First-principles data

Within PET-OMat-S (machine-learned potential), Mg3Cd3As4 in P-42m, tetragonal is found to have a V/N of 26 Å^3/atom.
Na3VAs2Cl2 in Fmm2, orthorhombic (under 1 GPa) was studied in vdW-DF-cx (remark: doubtful), where its electron band mass equals 2.65 m_e.
wurtzite GaP in P63mc, hexagonal was studied in PBE (remark: doubtful), where its static dielectric constant equals 13. In the lab, GaP (zincblende, F-43m) shows a static permittivity of 11.1 (298 K).
AuCoAs in P-62m, hexagonal was studied in PBEsol, where its heat of formation equals 0.4 eV/atom.
ZrTiGe2 in Pmma, orthorhombic (biaxially strained by +1% in the (001) plane) was studied in PBEsol, where its V/N equals 17 Å^3/atom.
FeP2 in Pnnm (on the lattice of FeAs2) was studied in r2SCAN, where its lowest ω_opt(Γ) (< 0 if imaginary) equals 161.7 cm-1.
HfTi3O8 in P-4m2, tetragonal ([110]–[001] shear strain: +4.5%) was studied in PBE (remark: doubtful: the cells may differ in a second way, such as a distortion that only some of them made, so their differences needn't come from the stated change), where its calculated Eg^dir equals 2.338 eV.
Within PET-OMAD-S (machine-learned potential), C15 CaNi2 in Fd-3m, cubic (biaxially strained by +2.4% in the (001) plane) is found to have an E_strain of 7.687 meV/atom and a mean in-plane stress σ∥ (positive = tensile) of 3.368 GPa.